| crystal | space group | method | density [g/cm³] | energy above competing phases [meV/atom] | cohesive energy [eV/atom] |
|---|---|---|---|---|---|
| CdZn3Se4 | C2 | r2SCAN+rVV10 | 5.45 | 5 | 2.95 |